monoclinic YNiZn3(010) surface [P21/m], slab thickness = 8.0 Å
functional: HISS
remark: doubtful: it includes the strain energy of another functional's geometry
E_surf: 1.28 J/m2